According to MACE-MPA-0+D3(BJ) (machine-learned potential), ScSb3Se2Te4 in R3m has a formation energy of -0.5 eV atom⁻¹.
According to PBE+U, Hf₂PbCaO₆ in Pmm2, orthorhombic (remark: doubtful) has a direction-averaged hole mass mh (harmonic mean) of 2.148 m₀.
According to WC, Co₃Ti₃Ge₂Si in P6̄, hexagonal (biaxially strained by -1.5% in the (101̄0) plane) has a density of states within about 0.2 eV of the Fermi energy of 0.803 states/eV per atom.
At the DFT-PBE level, ZrTa3Si4 in Pmm2 shows a formation energy of -0.3 eV atom⁻¹.
According to PET-MAD-S 1.6 (machine-learned potential), rock-salt SnAs in Fm-3m has a Voigt–Reuss–Hill shear modulus of 36.10 GPa, a Hill-averaged Young's modulus of 92.19 GPa, a stiffness matrix element C11 of 138.9 GPa, a stiffness matrix element C12 of 33.74 GPa, a stiffness matrix element C44 of 27.95 GPa and an isotropic Poisson ratio (VRH) of 0.277.
As measured, Y2O3 (Ia-3) has a band gap of 5.6 eV (approximate). According to GW (G0W0 from PBE), hexagonal yttrium sesquioxide in P3̄m1, trigonal has a computed E_gap of 5.8 eV.
According to PET-MAD-S 1.6 (machine-learned potential), GaIn₃AsSb₃ in Pmm2, orthorhombic ([100]–[010] shear strain: +1.8%) has an elastic strain energy of 0.488 meV atom⁻¹ and a shear stress σs of 0.279 GPa.
According to DFT-PBE, an ultrathin sheet of GaSbSe₃ (in-plane εxx = εyy = +2%) has an elastic strain energy of 7.241 meV atom⁻¹ and an avg. in-plane σ2D (tension > 0) of 2.581 N/m.